DFT results

With HSE06, we obtain for Ga on Al's site next to Zr on Al's site in α-Al2O3 in R-3c a metastable trap level Et − Ev (0/+) of 6.15 eV, a metastable donor ionization energy (0/+) of 1.96 eV, a metastable acceptor ionization energy (-/0) of 6.00 eV and a metastable trap depth Ec − Et (-/0) of 2.11 eV. Calculations on Mn_Sc in YScO3 in Pnma, orthorhombic with HSE06 yield a trap level Et − Ev (0/+) of 2.23 eV, a donor ionization energy (0/+) of 4.10 eV, an acceptor ionization energy (-/0) of 3.08 eV and a trap depth Ec − Et (-/0) of 3.25 eV.